Computed values

formula; symmetry; system; theory; remark; distance from Ti to B (the nearest B among the neighbors of Ti and of its starting site) [Å]; stretching force constant between Ti and B (the nearest B among the neighbors of Ti and of its starting site) [eV/Å²]; distance from Ti to B (the 2nd nearest B among the neighbors of Ti and of its starting site) [Å]; stretching force constant between Ti and B (the 2nd nearest B among the neighbors of Ti and of its starting site) [eV/Å²]; distance from Ti to B (the 3rd nearest B among the neighbors of Ti and of its starting site) [Å]; stretching force constant between Ti and B (the 3rd nearest B among the neighbors of Ti and of its starting site) [eV/Å²]
cubic boron arsenide; F4̄3m, No. 216; Ti_{B}, neutral charge state, 1 unpaired electron, off-site Ti, resembling a vacancy–interstitial pair; HSE; "its small supercell probably lowers the symmetry; rough, as its electronic state depends on the k-points"; 2.18; 5.3; 2.21; 6.2; 2.25; 5.7